Calculated properties

| compound | space group | case | functional | remark | result |
|---|---|---|---|---|---|
| P21/c HfO2 | - | clamped to the polar phase's (001) plane at 0% biaxial strain, in its own lowest orientation | RPA@r²SCAN on r²SCAN+rVV10 geometries | not checked against measurements | energy relative to the polar Pca21 film -38.0 meV per formula unit |
| gaseous PtOCl2 | - | name: dichlorooxoplatinum | ωB97M-V//ωB97X-D3(BJ) | a ground state's spin is unsure | ground-state spin multiplicity 3 |
| the gas-phase reaction NHCl2 → NHCl + Cl | - | - | a collision-limit estimate on r²SCAN-D4//PBE0-D3(BJ) | not checked against measurements | log10 of an upper bound on the high-pressure rate constant in s⁻¹ (200 °C) -3.8; log10 of an upper bound on the high-pressure rate constant in s⁻¹ (300 °C) -0.2; log10 of an upper bound on the high-pressure rate constant in s⁻¹ (400 °C) 2.3 |
| amorphous SiO2 network averaging 1/6 OH group per Si atom (model stoichiometry Si36O75H6) | - | one CH4 molecule, at one cell's bottleneck, in a ring of 12 Si and 12 O atoms, centred 2.35 Å from the nearest atom of the undisturbed glass, closest contact H to O 2.11 Å, at the transition state | r²SCAN+rVV10 | the glass is a bond-switching model | Bader charge of the molecule 0.00 e; longest bond length in the molecule 1.089 Å; largest displacement of an atom of the glass 0.97 Å; strain energy of the glass 0.40 eV |
| gas-phase insertion Pt(CH3)2(cod) + SiF2 → Pt(SiF2CH3)(CH3)(cod) | - | cod: 1,5-cyclooctadiene | ωB97M-V//ωB97X-D3(BJ) | this method missed its lab check on activation energies | activation enthalpy at 298 K (from separated reactants, singlet path) -25.0 kJ/mol |
| a-InZnO (In:Zn = 1:3) | - | Zn atom (bonded to 4 O; 2.79 Å from the defect) at an O vacancy holding one H (charge -1; as H on metal; the missing O was bonded to 1 In and 3 Zn; nearest metals Zn at 1.9 Å, Zn at 2.0 Å, Zn at 2.1 Å, In at 2.1 Å and Zn at 3.0 Å) | LAK on r²SCAN geometries | such values missed their lab check; a learned potential made the glass; it may ionize in a larger cell; metals trap two of the electrons, and in HSE06 such forms are almost never as stable as charge +1 | quadrupole coupling C_Q of ⁶⁷Zn 30.7 MHz |
| a-GaZnO (Ga:Zn = 1:1) | - | O atom (bonded to 2 Ga and 2 Zn; 2.87 Å from the defect) at an O vacancy (charge +2; the missing O was bonded to 1 Ga and 3 Zn; nearest metals Zn at 2.0 Å, Zn at 2.3 Å, Zn at 2.5 Å, Ga at 3.2 Å and Ga at 3.2 Å) | DFT-r2SCAN | not checked against measurements; a learned potential made the glass; includes a lasting rearrangement of the glass; without the cell's charged background, about 0.2 eV higher per unit of positive charge; with the core hole its sign may differ | initial-state O 1s binding-energy shift (relative to its element's mean in the defect-free film) 0.47 eV; initial-state O 1s binding-energy shift (relative to the same atom without the defect) 0.33 eV |
| La-Ir compound LaIr5 | #191 | r2SCAN structure | DFT-HSE06 | - | product ρλ of resistivity and mean free path (constant mean free path, along a) 9.30 ×10⁻¹⁶ Ω m²; product ρλ of resistivity and mean free path (constant mean free path, along c) 5.75 ×10⁻¹⁶ Ω m²; product ρλ of resistivity and mean free path (constant mean free path, from the conductivity's mean over directions) 7.72 ×10⁻¹⁶ Ω m² |
| gaseous SbH2(OiPr) | - | name: dihydrido(isopropoxo)antimony | binary-encounter-Bethe (BEB) theory on Hartree-Fock orbitals with an ωB97M-V threshold | not checked against measurements | peak total electron-impact ionization cross section 14.3 Å²; electron energy at the peak of the ionization cross section 72 eV |
| amorphous SiO2 film surface with an areal OH density of 4.1/nm² | - | MoO2Cl2 adsorbed on a full inhibitor layer of 2,2,6,6-tetramethyl-3,5-heptanedione (enol) (bound by Hthd + OH* → C11H19O2* + H2O; 1.4 per nm²), 1.45 nm² cell, gas at 10 Pa | transition-state theory on optB88-vdW//r²SCAN+rVV10 | not checked against measurements; one patch of a glass that a learned potential made; the reference layer relaxed to a lower form; the slab has a lower form; with estimated vibrations | log10 of the equilibrium fractional coverage by the intact molecule, ignoring reactions (400 °C) -8.4 |
| otherwise hydrogen-saturated 2×1 silicon (001) surface | - | band of the symmetric C-H stretch of CH3 bonded to Ge (one mode per cell) at the reacting site after the step SiH3CH3(g) → SiH3* + CH3* (at the two atoms of one dimer (bare Ge and bare Ge)), 2.4 nm² cell | rev-vdW-DF2 | the product may have lower forms | mean length of the stretching bonds 1.100 Å |
| gas-phase reaction Al(CH3)Br2 → AlBr + CH3Br | - | - | PBE0-D3(BJ) | not checked against measurements | reaction enthalpy at 298 K 282.9 kJ/mol; reaction entropy at 298 K and 1 bar 134 J/(mol K) |
| wurtzite GaN | #186 | Ag replacing Ga, net spin 1 μB at charge -1 and 0 μB at charge -2, in a metastable form at charge -1 | HISS | from an extrapolated curve; such barriers missed their lab check, and real ones can be far lower | classical capture barrier from the configuration-coordinate curves (hole capture at charge -2) 1.54 eV |
| the aqueous oxidation of the Si-Si bond of SiH2-SiH2 in the ring SiH2(SiH2)4 (a cluster model of amorphous silicon) by HO2⁻ | - | 3 further explicit waters, etchant at 1 mol/L, multistep oxidation | ωB97M-V/SMD//B3LYP-D4 | this method missed its lab check | Gibbs energy barrier at 25 °C (largest rise from the reactants or any minimum reached first) 51.9 kJ/mol; log10 of the Eyring rate per bond in s⁻¹ (25 °C, 1 mol/L of etchant) 3.7; log10 of the second-order Eyring rate constant per bond in L mol⁻¹ s⁻¹ (25 °C, dilute limit) 3.7 |
| clean (100)-oriented TiN surface | - | inhibitor layer of diethyl sulfide (bound by Et2S → C2H5S* + C2H5*), 1.78 nm² cell | RPBE//r²SCAN+rVV10 | r2SCAN+rVV10 missed its lab check on layers' densities and losses; its electronic state is in doubt | reaction energy per added molecule (from 2.2 to 2.8 per nm²) 1.26 eV |
| Ir(111) with a quarter monolayer of O adsorbed at fcc hollows in a (2×2) pattern | - | C atom (bonded to 3 H and Si; C-Si 1.86 Å; one of 5 alike) of intact adsorbed SiMe3(NHSiMe3), coverage 0.98 per nm² | RPBE ΔSCF on r²SCAN+rVV10 geometries | its lab check passed, but had no case like this | core-level C 1s binding energy (from the Fermi level, calibrated to one measured line) 283.63 eV |
| bare, unpassivated NiSi(010) (space group No. 62, Pnma setting, b shortest) | - | surface Ni atom (bonded to 4 Si, and to C of the adsorbate; level with the adsorbate-free surface's top heavy atom) beside reacted EtCOOH (split into C3H5O (on Ni and Si) and OH (on Si)), coverage 0.89 per nm² | PBEsol ΔSCF on r²SCAN+rVV10 geometries | its lab check passed, but had no case like this; the thin slab distorts; the surface is metastable, as it has a lower form; its calibration, in a metal, may not carry over; other products may be lower | core-level Ni 2p3/2 binding energy (from the Fermi level, calibrated to one measured line) 852.95 eV |
| amorphous In-Ga-Zn oxide (In:Ga:Zn = 2:1:2) | - | O atom (bonded to 2 Ga and 1 Zn; 3.81 Å from the defect) at interstitial H (charge -1; as H on metal; nearest metals Zn at 1.7 Å, Zn at 1.7 Å, In at 2.7 Å, In at 3.2 Å and Zn at 3.4 Å) | DFT-r2SCAN | such values missed their lab check; a learned potential made the glass; usually not the lowest form at this charge | quadrupole coupling C_Q of ¹⁷O -4.91 MHz; field-gradient asymmetry η 0.64 |
| the gas-phase ion-pair formation e⁻ + TiCl3(OMe) → TiCl3⁻ + OCH3⁺ (rearranged) + e⁻ | - | - | B2GP-PLYP-D3(BJ)//ωB97X-D3(BJ) | not checked against measurements | thermochemical threshold energy at 0 K 9.46 eV |
| the gas-phase reaction Al(CH3)3 + Si(OH)(CH3)(OSiH3)2 → Al(OSi(CH3)(OSiH3)2)(CH3)2 + CH4 | - | second reactant: a molecular model of a silanol beside a methyl; surface modeled: a low-k organosilicate | ωB97M-V//ωB97X-D3(BJ) | - | Eckart tunneling factor at the highest transition state (100 °C) 1; Eckart tunneling factor at the highest transition state (200 °C) 1; Eckart tunneling factor at the highest transition state (300 °C) 1; Eckart tunneling factor at the highest transition state (400 °C) 1 |
| 4H-SiC | - | Sc replacing Si, on the 2a site with 4 C neighbours at a mean 1.88 Å | DD-RSH-CAM | a lower state may be missing; a further charge may be stable; this method missed its lab check | highest stable charge 1 e; lowest stable charge -1 e |
| formation of Si(OH)(ONH2)(OSiH3)2 and SiH3(OH) from NH2OH and Si(OH)(OSiH3)3 in aqueous solution | - | undissociated molecules at 1 mol/L in pure water, no explicit solvent | ωB97M-V/SMD//B3LYP-D4 | checked against only a few measurements | Gibbs energy of reaction at 25 °C 15.9 kJ/mol; electronic energy of reaction 14.3 kJ/mol |
| Be and Si co-doped wurtzite AlN (4.17% and 4.17% of cation sites, respectively) | - | stress-free, one quasi-random Al44Be2Si2N48 cell | r²SCAN+rVV10 | not checked against measurements | lattice constant a 3.087 Å; lattice constant c 4.948 Å |
| Co(c-CCHCHCHCH)* → Co* + c-CCHCHCHCH* on Co(0001) | - | - | rev-vdW-DF2 | this method missed its lab check; the saddle has no imaginary mode on a rigid slab | activation barrier from the adsorbed reactant 0.76 eV |